Compound	Space group	System	Functional	Remark	Result
Mo3Cr	Immm, orthorhombic	-	HISS	-	electronic density of states near the Fermi level (within about 0.2 eV) 0.393 states/eV per atom; mean carrier speed at the Fermi energy 8.265 10⁵ m/s
RhCo3Pt2	P2/m, monoclinic	-	DFT-PBEsol	without LO-TO splitting	highest-frequency Γ mode without LO–TO splitting 256 cm-1
Sr9P5N	Cm, monoclinic	-	PBE0	doubtful: the cell and its end members may not have kept one structure	Sr3N2–Sr3P2 mixing energy (C2/m endmembers as reference) 45.73 meV/atom
NiAu2Ga	Pmmm, orthorhombic	-	DFT-r2SCAN	-	lowest zone-center optical phonon frequency (negative if imaginary) 39.49 cm-1
NaGaSnO4	I-4, tetragonal	-	DFT-r2SCAN	-	heat of formation -1.84 eV atom⁻¹
Ag2HgSnSTe3	Cm, monoclinic	at a pressure of 4 GPa	DFT (LDA)	-	cell volume per atom 27.2 Å³/atom
Ta3NbRu4	Imm2, orthorhombic	-	PET-OMAD-S (machine-learned potential)	-	heat of formation -0.28 eV atom⁻¹
β-cristobalite silica	I-42d, tetragonal	+4.5% [110]/[001] shear strain	N12	-	lowest zone-center optical phonon frequency (negative if imaginary) 69.27 cm-1
NbRuRhGa	F-43m, cubic	-	DFT-PBEsol	-	lowest zone-center optical phonon frequency (negative if imaginary) 148.8 cm-1
NbInSn	Cmcm	-	vdW-DF-C09	doubtful: it includes the strain energy of another functional's geometry	heat of formation 0.00 eV atom⁻¹
Y2OSeF2	R-3m, rhombohedral	-	MVS	-	theoretical minimum vertical band gap 3.598 eV
In2GaNAs2	P3m1, trigonal	-	SevenNet-l3i5 (machine-learned potential)	-	heat of formation -0.05 eV atom⁻¹
CsK2AsO4	I-42m, tetragonal	at a pressure of 5 GPa	DFT-r2SCAN	without LO-TO splitting	highest-frequency Γ mode without LO–TO splitting 819 cm-1
K5NaO2Po	P4/mmm	-	DD-RSH-CAM	-	theoretical E_gap 2.60 eV
Rb3K3TeS2Se3	R3, rhombohedral	uniaxial strain ε = +0.75% along [1-100]	DFT-PBEsol	without LO-TO splitting	highest-frequency Γ mode without LO–TO splitting 357 cm-1
SrZrPd2	P4/mmm, tetragonal	-	rMS-RPBEl	-	cell volume per atom 22.5 Å³/atom
PO2	C2	-	HSE06+D3(BJ)	-	lowest zone-center optical phonon frequency (negative if imaginary) 23.29 cm-1
thortveitite-type indium germanate	-	+3.6% [100]/[010] shear strain	DFT-PBEsol	-	E(ε) − E(0) 2.517 meV/atom; shear component of the stress tensor 1.720 GPa
Hg5S3SeTe	R3m, rhombohedral	in the Cd5S3SeTe lattice	DFT-PBEsol	-	theoretical E_gap 0.00 eV
ZnCd3STe3	R3m	-	DFT-PBEsol	-	cell volume per atom 30.1 Å³/atom
HfTiTe6	Pm, monoclinic	-	rVV10	-	incompressibility 35 GPa
CuAuIn4	P4/mmm, tetragonal	-	DFT (LDA)	-	cell volume per atom 21.0 Å³/atom
Cr2Co	Fd-3m, cubic	-	DFT-r2SCAN	-	unit cell dimension a 6.457 Å; crystal density 8.038 g/cm3; average nearest-neighbor distance 2.414 Å; minimum first-shell distance around Cr 2.283 Å; first-shell Cr bond distance (max.) 2.283 Å
VGaFe2	P4/mmm, tetragonal	-	r²SCAN-L	-	cell volume per atom 11.5 Å³/atom
NbRu3Si4	R3, rhombohedral	-	HISS	-	lowest zone-center optical phonon frequency (negative if imaginary) 154.6 cm-1
BaCuGe3	I4mm, tetragonal	-	DFT-r2SCAN	-	heat of formation -0.37 eV atom⁻¹
anatase-type TaNO	-	(001) plane strained biaxially by -1.5%	DFT-PBEsol	doubtful: two programs disagree under PBEsol	linear birefringence (e-ray index minus o-ray index) -0.091
NbVF6	I4/mmm, tetragonal	(001) plane strained biaxially by +1.5%	MACE-MPA-0 (machine-learned potential)	-	cell volume per atom 17.5 Å³/atom
defect chalcopyrite manganese thiogallate	-	under biaxial strain of +3% in the (001) plane, other dimensions fixed	DFT-r2SCAN	without LO-TO splitting	highest-frequency Γ mode without LO–TO splitting 343 cm-1
Cd5SeTe4	R3m, rhombohedral	-	DFT-r2SCAN	doubtful: two programs disagree under PBEsol	c 56.03 Å
magnesium tantalate	Imm2, orthorhombic	-	DFT-r2SCAN	without LO-TO splitting	highest-frequency Γ mode without LO–TO splitting 939 cm-1
Sr3FeNb2O9	P-3m1, trigonal	-	MACE-MPA-0 (machine-learned potential)	-	lowest zone-center optical phonon frequency (negative if imaginary) -98.34 cm-1